Simulation summary

With DFT-r2SCAN, we obtain for SrGa₂Al₄ intermetallic in #65 a C44 of 35.8 GPa, a C55 of 25.8 GPa and a C66 of 26.8 GPa.
With DFT-r2SCAN, we obtain for SrCaLa₂Rh intermetallic in #123 a C11 of 68.7 GPa, a C12 of 25.2 GPa, a C13 of 18.6 GPa, a C33 of 50.1 GPa, a C44 of 13.7 GPa and a C66 of 17.6 GPa.